orthorhombic Ru-Pd-Ni compound Ru₆Pd₅Ni (space group Immm) by PET-OMat-S (machine-learned potential) → cell volume per atom 14 Å3/atom
tetragonal Ta-Mo-Ir compound Ta₄MoIr₃ (space group I4/mmm) by rev-vdW-DF2 → computed band gap 0.0 eV
rhombohedral lithium iron oxide LiFeO₃ (space group R3̄) by DFT-r2SCAN → largest single-site spin moment (m_max) 2.458 Bohr magnetons
Cs2K2CdAsP (space group R-3m), R-3m order with 0% unlike pairs by DFT-HSE06 → density 3.115 g cm⁻³, mean distance to the closest neighbouring atom 3.097 Å, a-axis length 5.915 Å, unit cell dimension c 59.36 Å
hexagonal cesium niobium sulfide CsNbS₂ (space group P6̄m2) by DFT-r2SCAN → cell volume per atom 23 Å3/atom
tetragonal magnesium scandium selenide MgSc₂Se₄ (space group I4̄) by optPBE-vdW → E_f -1.4 eV/atom
trigonal Cu-Au-Ni-Sn compound CuAuNiSn₂ (space group P3m1) by DFT-HSE06 → computed band gap 0.0 eV
tetragonal Ni₂NbTaTi₂Si₁₀ (space group I4/mmm) by DFT-PBEsol → density 5.787 g cm⁻³, mean distance to the closest neighbouring atom 2.385 Å, a-axis length 5.281 Å, unit cell dimension c 15.80 Å, average Si-site bond length (12 nearest neighbors) 2.718 Å
rhombohedral In₂Sr₃O₄Te₂ (space group R3̄m), at 3 GPa by HSE06+D3(BJ) (remark: doubtful: it relaxed to a cell whose proportions differ from the given one's by over 8%) → cell volume per atom 19 Å3/atom
monoclinic Ti-Pt-Ag compound TiPtAg₂ (space group P2₁/m) by DFT-r2SCAN → average Ag-site bond length (12 nearest neighbors) 2.879 Å
B2 CsBr by TPSS → computed lowest direct bandgap 4.643 eV; vs lab value: band gap 7.3 eV (CsCl type, mostly low-temperature values)
columbite-type SnO₂ by SCAN → conduction-band effective mass 0.20 m_0; vs lab value: SnO2 (P42/mnm): electron mass 0.3 m_e (density-of-states)
trigonal ordered Sr₀.₂₅Ca₀.₇₅Cu (space group P3m1) by DFT-HSE06 → density of states N(E) averaged over approximately E_F ± 0.2 eV 0.428 states/eV per atom
triclinic AlScAg₂STe₃ (space group P1) by DFT-PBEsol → cell volume per atom 28 Å3/atom
trigonal TeP₂O₆F₂ (space group P3̄), (0001) in-plane biaxial strain of +2% by r2SCAN+rVV10 → computed band gap 4.1 eV
hexagonal scandium manganese tin germanide ScMn₆Sn₄Ge₂ (space group P6/mmm) by DFT-PBE → E_f -0.2 eV/atom